Calculated properties

## ordered GeS0.5Te0.5Se (Cm)
BEEF-vdW results
remark: doubtful: it relaxed to a cell whose proportions differ from the given one's by over 8%
directionally averaged hole effective mass (harmonic mean): 2.904 m₀

## Sc2CuAgSn2S6 (Cm)
GGA-PBEsol results
directionally averaged hole effective mass (harmonic mean): 0.537 m₀
Hill shear modulus: 21.80 GPa
modulus of elasticity (Hill average): 55.83 GPa
maximum zone-centre phonon frequency ω_max of the modelled cell: 360.4 cm⁻¹
VRH Poisson's ratio: 0.280
speed of sound (longitudinal, polycrystalline): 3.904 km/s